| compound | symmetry | case | theory | remark | result |
|---|---|---|---|---|---|
| α-Al₂O₃ | - | Ni_Al defect, q = +1, without phonon-carrier scattering, orientational average | HSE06 (partly with r2SCAN force constants) + T-matrix and Boltzmann transport | the same calculation in r2SCAN missed its lab check on dopants that give free carriers; the defect's scattering is probably a little low | defect concentration nd that lowers κL by 10% at 300 K 1.2e+20 per cm³ |
| amorphous SiO₂ with an areal OH density of 4.1 groups/nm² | - | reaction O-H* + SiMe3(NHSiMe3) → O-SiMe3* + SiMe3(NH2) (first ligand exchange), in-plane supercell area 1.45 nm² | ωB97M-V//r2SCAN+rVV10 | r2SCAN+rVV10 missed its lab check on barriers; one patch of a glass that a learned potential made | activation energy referenced to an intermediate 0.51 eV; apparent activation energy (TS relative to the separated reactants) -0.63 eV; reverse activation energy from the adsorbed products 0.90 eV; Ea,overall incl. desorption (largest energy increase from any state to a later one) 0.72 eV |
| HF-induced splitting of Ga(OH)₂(H₂O)-SbH₂ (GaSb model cluster) at its Ga–Sb bond under aqueous conditions | - | explicit solvation by 3 further H2O, 1 mol dm⁻³ etchant, direct mechanism involving no adduct, as an alternative to the lowest route found | r2SCAN-D4/SMD//B3LYP-D4 | this method missed its lab check; the metal has fewer neighbors than in many solids, so may react far more easily than its film; the metal may hold too few waters; ωB97M-V's barriers on metals are below measured ones | activation free energy at 25 °C (largest rise from the reactants or any earlier minimum) 114.5 kJ mol⁻¹ |
| O(2×2)/Ru(0001) surface with hcp-site O at 1/4 ML coverage | - | C atom (bonded to H, 2 C and Ru; one of 4 alike) of intact adsorbed tricarbonyl(1,3-cyclohexadiene)ruthenium, adsorbate coverage of 0.99 per nm² | PBEsol ΔSCF on r2SCAN+rVV10 geometries | not checked against measurements | core-level C 1s binding-energy shift (relative to C bonded to H, 2 C and Ru in gaseous Ru(chd)(CO)3, 1.43, 1.51 and 2.22 Å from its heavy neighbours, after adding the adsorbate-free surface's work function) -0.89 eV |
| trigonal Ga₃Ni₂ | P3̄m1 | at the r2SCAN equilibrium geometry | r2SCAN with spin–orbit coupling | - | G/A (ballistic) across (0001) 0.461 ×10¹⁵ S/m²; G/A (ballistic) across (101̄0) 0.608 ×10¹⁵ S/m²; G/A (ballistic) across (112̄0) 0.597 ×10¹⁵ S/m²; G/A (ballistic) across (101̄1) 0.577 ×10¹⁵ S/m² |
| bare W(110) surface | - | surface W atom (bonded to 10 W, and to N of the adsorbate; 0.1 Å above the adsorbate-free surface's top heavy atom; one of 2 alike) beside reacted Sn(NMe2)4 (split into C4H12N2Sn (on W) and 2 × C2H6N (on W)), adsorbate coverage of 0.88 per nm² | RPBE ΔSCF on r2SCAN+rVV10 geometries | its lab check passed, but had no case like this; other products may be lower | binding energy of the W 4f7/2 photoemission line (zero at the Fermi level, calibrated using one measured line) 31.20 eV; W 4f7/2 chemical shift referenced to the substrate's own W 4f7/2 line -0.19 eV |
| amorphous In-Zn mixed oxide with a molar In-to-Zn ratio of 1:3 | - | O atom (bonded to 3 In and 1 Zn; 3.88 Å from the defect) at an O vacancy (charge 0; the missing O was bonded to 2 In and 2 Zn; nearest metals Zn at 1.5 Å, In at 1.9 Å, In at 2.4 Å, Zn at 2.6 Å and Zn at 3.0 Å) | r2SCAN meta-GGA | not checked against measurements; a learned potential made the glass; it may ionize in a larger cell; includes a lasting rearrangement of the glass; with the core hole its sign may differ | initial-state ΔBE(O 1s) vs. the O mean in the defect-free film -0.51 eV; O 1s binding energy shift in the initial-state approximation, relative to the same atom without the defect -0.14 eV |
| thermally activated atomic layer deposition of Ni₂Si via a NiCl₂–SiH₂I₂ pulse sequence on (100)-oriented, nickel-terminated δ-Ni₂Si (unit cell with b < a < c) | - | doses: 10 Pa for 2 s then 100 Pa for 10 s, with 5 s purges | a mean-field microkinetic model on r2SCAN+rVV10//rev-vdW-DF2 (worse than guessing on published processes) | this model missed its lab check; growth from the precursor alone may be false; some by-products' volatility is assumed; saturation is unsure, as dense layers rebuild the surface; unlimited, CVD-like growth from an endless supply of gas, off the film's composition, with solid NiCl2 favoured; the amount may depend on the film's assumed reach | net Ni atom uptake per ALD cycle at 200 °C 30 atoms/nm²; net Si atom uptake per ALD cycle at 200 °C 61 atoms/nm²; net Ni atom uptake per ALD cycle at 300 °C 51 atoms/nm²; net Si atom uptake per ALD cycle at 300 °C 100 atoms/nm² |
| gas-phase dissociative electron attachment e⁻ + BCl2(OtBu) → BCl2⁻ + OtBu | - | - | ωB97M-V//ωB97X-D3(BJ) | not checked against measurements | thermodynamic threshold (T = 0 K) 4.46 eV |
| the gas-phase reaction Al(CH3CH(CH2)CH3)2(hfac) → AlH(CH3CH(CH2)CH3)(hfac) + CH3C(CH2)CH3 | - | hfac: hexafluoroacetylacetonate | PBE0-D3(BJ) | not checked against measurements | 298 K enthalpy of reaction 115.3 kJ mol⁻¹; ΔrS(298 K, 1 bar) 186 J/(mol K) |
| β-Si3N4(0001) with 6.0 NH2 and 6.0 NH per nm² | - | Ti atom (in C9H21O3Ti; bonded to 3 O, and to N of the surface) of the adsorbed product of the step N-H* + Ti(OiPr)4 → N-Ti(OiPr)3* + iPrOH, coverage 0.67 per nm² | r2SCAN+rVV10 | the product may have lower forms | minimum Ti–O bond length 1.80 Å; longest Ti–O bond length 1.83 Å; interatomic distance of the Ti-N bond (adsorbate to substrate) 1.89 Å; vertical offset Δz from the highest non-H atom of the pre-adsorption surface 1.8 Å |
| ferroelectric LiNbO3 | R3c | Mg on Nb's site | DD-RSH-CAM | - | nearest-neighbor Mg-O distance (charge state -3) 2.03 Å; magnitude of the Mg displacement from its lattice site for defect charge -3 0.07 Å |